DFT results

With a mean-field microkinetic model on optB88-vdW//rev-vdW-DF2 (worse than guessing on published processes), we obtain for the (EtCp)Rh(COD)/NH3/H2 thermal ALD process for Rh on Rh(111) (doses: 10 Pa for 2 s then 100 Pa for 10 s then 100 Pa for 10 s, with 5 s purges, cod: 1,5-cyclooctadiene) (remark: this model missed its lab check; the model has no sink for the precursor's carbon, so any that stays limits growth; self-limited growth, with solid C favoured) a net growth per cycle (GPC) of Rh at 300 °C of 0.25 atoms/nm².